Computed values

According to Boltzmann equation in r2SCAN, HgZn2Te3 [Imm2, #44] (temperature: 300) has a κ_l,avg (300 K, phonon BTE, r2SCAN) of 2.23 W/(m·K), a κ_lat along the lowest-conductivity axis (T = 300 K, BTE, r²SCAN) of 2.01 W/(m·K), a κ_L,max/κ_L,min at 300 K (r2SCAN, BTE) of 1.29, an average frequency-normalised phonon linewidth at 300 K (Boltzmann transport, r2SCAN) of 2.30 % and a proportion of κ_L due to wave-like phonon tunnelling at 300 K (Boltzmann equation, r2SCAN) of 3.24 %.
According to Boltzmann equation in r2SCAN+rVV10, Zn3BeS4 [I-42m, #121] (temperature: 300) has a κ_l,avg (300 K, phonon BTE, r2SCAN) of 19.45 W/(m·K), a κ_lat along the lowest-conductivity axis (T = 300 K, BTE, r²SCAN) of 19.32 W/(m·K), a κ_L,max/κ_L,min at 300 K (r2SCAN, BTE) of 1.02, an average frequency-normalised phonon linewidth at 300 K (Boltzmann transport, r2SCAN) of 0.73 % and a proportion of κ_L due to wave-like phonon tunnelling at 300 K (Boltzmann equation, r2SCAN) of 0.63 %.
At the Boltzmann equation in r2SCAN level, Ga2AlN3 [Cmc21, #36] (temperature: 300, grain: 20) shows a κ_l,avg (300 K, phonon BTE, r2SCAN) of 119.52 W/(m·K), a κ_lat along the lowest-conductivity axis (T = 300 K, BTE, r²SCAN) of 112.79 W/(m·K), a κ_L,max/κ_L,min at 300 K (r2SCAN, BTE) of 1.11, an average frequency-normalised phonon linewidth at 300 K (Boltzmann transport, r2SCAN) of 0.32 %, a proportion of κ_L due to wave-like phonon tunnelling at 300 K (Boltzmann equation, r2SCAN) of 0.10 % and a mean phonon thermal conductivity κ_ph at 300 K and 20 nm grain size calculated with the r2SCAN functional of 9.99 W/(m·K).
At the Boltzmann equation in r2SCAN level, Cu3Ga3SnSe8 [P-4, #81] (temperature: 300) shows a κ_l,avg (300 K, phonon BTE, r2SCAN) of 5.24 W/(m·K), a minimum over directions of the r2SCAN lattice thermal conductivity (LTC) at 300 K of 5.10 W/(m·K), a κ_ph anisotropy (most conductive over least conductive direction) at T = 300 K in r2SCAN of 1.04, an average frequency-normalised phonon broadening at 300 K at the r2SCAN level of 1.5 % and a proportion of κ_L due to wave-like phonon tunnelling at 300 K (Boltzmann equation, r2SCAN) of 2.08 %.